[LAK on r²SCAN geometries] low-density non-crystalline InGaZnO4 (mass density 5.24 g/cm³), In atom (bonded to 4 O; 2.51 Å from the defect) at an O vacancy holding one H (charge +1; as H on metal; the missing O was bonded to 1 In, 1 Ga and 1 Zn; nearest metals Ga at 1.6 Å, Zn at 2.1 Å, In at 2.5 Å, Zn at 3.0 Å and In at 3.6 Å) (remark: such values missed their lab check, which had only other elements; a learned potential made the glass; the sign means little, as η is near 1): quadrupole coupling C_Q of ¹¹⁵In = 372 MHz